{"compound": "bcc Mo Σ5 (210)[001] symmetrical tilt grain boundary with Cr impurity", "system": "Mo substitutional site, 0.3 Å off the boundary plane, 1 solute/0.89 nm²", "method": "r²SCAN", "remark": "this method missed its lab check", "impurity segregation energy with respect to the substitutional position in bulk Mo (negative = attractive) [eV]": -0.48}